V_Pt on the Si-terminated I4/mmm Pt2Si(110) surface, unreconstructed surface, lowest-energy termination | r²SCAN (remark: not checked against measurements) | effective formation energy (against the bulk, stoichiometric crystal at 300 °C): 0.47 eV
NaCl-type MgO with 6 Be substituted for Mg per 16 formula units, one SQS realization, zero-stress geometry, s.g. P1 | r2SCAN+rVV10 (remark: not checked against measurements; the rock-salt cell is probably only metastable; the rock-salt cell is far from its ideal form) | effective coordination number of Mg: 4.3 | largest displacement of Mg from its ideal site: 0.98 Å
Si-doped layered hexagonal Al0.75Sc0.25N with charge-compensating cation vacancies (Si on 6.25%, vacancies on 2.08% of cation sites), layers held flat, ε_xx = ε_yy = +3% referred to the wurtzite phase's (0001) plane, one SQS realization, Al32Sc12Si3N48 | r2SCAN+rVV10 | effective coordination number of N: 4.0 | mean bond length of N: 1.936 Å
F-terminated α-Al2O3(0001) (15.3 F/nm²), ligand transfer F* + Si(CH3)3(OCH3) → OCH3* + SiF(CH3)3, which hands OCH3 to a top Al atom (originally bonded to 3 O and 3 F), simulation cell with a 1.37 nm² cross-section parallel to the surface | HSE06-D3(BJ)//r2SCAN+rVV10 (remark: not checked against measurements; a surface atom is also pulled from its site; the product has a lower form) | reaction energy (from the separated reactants to the separated products): 2.46 eV | desorption energy of the gaseous product: 1.13 eV
uncovered (110) surface of TiO2 in the rutile structure, top Ti atom (originally bonded to 5 O) carrying 3 tfac (the surface has 3 H on its O atoms; tfac = trifluoroacetylacetonate), simulation cell with a 1.15 nm² cross-section parallel to the surface | r2SCAN+rVV10 (remark: a state may be metastable; crowded by its periodic images; sensitive to the slab's thickness) | Bader charge of the Ti atom: 2.36 e | total Bader charge of the ligands: -1.89 e | outward displacement of the Ti atom: 1.89 Å | length of the Ti atom's shortest bond to the surface: 1.89 Å | number of the Ti atom's remaining bonds to the surface: 3
COOH on Ru(10-15) with 2.4 Me-amd nm⁻² preadsorbed, 1.69 nm² cell, Me-amd: N,N'-dimethylacetamidinate | rev-vdW-DF2 (remark: this method missed its lab check on clean surfaces; the clean surface's cell may differ in width) | change in adsorption energy from the clean surface (positive if weaker): -0.02 eV
a-SiO2 (4.1 OH/nm²), Sn atom (in C6H18N3Sn; bonded to 3 N, and to O of the surface) of the adsorbed product of the step O-H* + Sn(NMe2)4 → O-Sn(NMe2)3* + HNMe2, areal coverage of 0.69 per square nanometer | r2SCAN ΔSCF on r2SCAN+rVV10 geometries (remark: its lab check passed, but had no case like this; one small patch, and a learned potential made the glass; the surface is metastable, as it has a lower form; its calibration, in a metal, may not carry over; the product may have lower forms) | core-level Sn 3d5/2 binding energy (from the vacuum level of the adsorbate-free surface, calibrated to one measured line): 492.62 eV
amorphous ternary oxide containing gallium and zinc in a mole ratio of 1 to 1, Zn atom (bonded to 5 O at 1.96 to 2.34 Å), quenched, defect-free, sample ID 4 | r²SCAN (remark: such values missed their lab check; a learned potential made the glass) | quadrupole coupling C_Q of ⁶⁷Zn: 14.6 MHz | field-gradient asymmetry η: 0.63
transition state of the gas-phase silylation MoH2(EtCp)2 + SiH4 → MoH2(EtCp)(SiH3) + EtCpH, triplet path; EtCpH: 1-ethylcyclopentadiene | ωB97X-D3(BJ) | net spin population on the first reactant's atoms: 1.92
monoclinic HfO2, substitutional Ba on the Hf site next to an interstitial F atom, q = -1, 3-fold coordinated O site, host O–Hf bond lengths 2.04–2.14 Å | r²SCAN (remark: such values missed their lab check) | initial-state O 1s binding-energy shift from the perfect crystal (one atom 3.5 Å from the defect's centre): -0.16 eV | initial-state O 1s binding-energy shift from the perfect crystal (one atom 3.6 Å from the defect's centre): -0.07 eV | initial-state O 1s binding-energy shift from the perfect crystal (mean over 2 atoms 3.9 Å from the defect's centre): -0.66 eV | initial-state O 1s binding-energy shift from the perfect crystal (one atom 4.0 Å from the defect's centre): -0.21 eV
a-InGaZnO (In:Ga:Zn = 2:3:1), 15 non-hydroxyl O atoms (those within 4 Å of the defect) at interstitial H (charge +1; as a hydroxyl; nearest metals Ga at 2.4 Å, In at 2.5 Å, Ga at 2.5 Å, Ga at 2.8 Å and Ga at 3.0 Å) | r²SCAN (remark: not checked against measurements; a learned potential made the glass; includes a lasting rearrangement of the glass; without the cell's charged background, about 0.2 eV higher per unit of positive charge) | mean initial-state O 1s binding-energy shift (relative to the same atoms without the defect): 0.10 eV
a-InGaZnO (In:Ga:Zn = 5:1:3), In atom (bonded to 5 O; 2.56 Å from the defect) at interstitial H (charge +1; as a hydroxyl; nearest metals In at 2.5 Å, In at 2.6 Å, Zn at 2.6 Å, In at 2.7 Å and Zn at 2.7 Å) | r²SCAN (remark: such values missed their lab check, which had only other elements; a learned potential made the glass) | quadrupole coupling C_Q of ¹¹⁵In: 242 MHz | field-gradient asymmetry η: 0.85